Simulation summary

When the etch step (*O)3SiF + H2(g) → (*O)2SiHF + *OH (H2 breaking the Si-O back bond) on OH-terminated SiO2(101) (α-cristobalite, single silanols, 4.9 OH nm⁻²) (simulation cell of 1.63 nm²) is calculated with HSE06-D3(BJ)//r2SCAN+rVV10 with a ωB97M-V cluster correction (remark: r2SCAN+rVV10 missed its lab check on barriers), the energy barrier from the adsorbed reactants to the transition state is 2.65 eV, the saddle-point energy relative to the separated-reactant asymptote is 2.58 eV and the E_a,rev is 1.17 eV.

We ran HSE06-D3(BJ)//r2SCAN+rVV10 with a ωB97M-V cluster correction on the etch step (*Si)SiBr3 + HCl(g) → *SiH + SiBr3Cl(g) (HCl breaking the last Si-Si back bond) on (111)-oriented silicon in which every top surface atom carries one H atom (simulation cell of 1.15 nm²) (remark: r2SCAN+rVV10 missed its lab check on barriers) and found that its energy barrier from the adsorbed reactants to the transition state is 2.48 eV, its saddle-point energy relative to the separated-reactant asymptote is 2.27 eV, its ΔE‡_rev (adsorbed products → TS) is 2.85 eV and its max(E_later − E_earlier) over all pairs of states on the reaction pathway, desorption included is 2.48 eV.